Within optB88-vdW//rev-vdW-DF2, the transfer of one hydrogen atom from adsorbed CH3N to the Mo/N-terminated β-Mo2N(001) surface to leave adsorbed CH2N (remark: the same calculation in rev-vdW-DF2 missed its lab check) is found to have an activation barrier from the adsorbed reactant of 0.53 eV.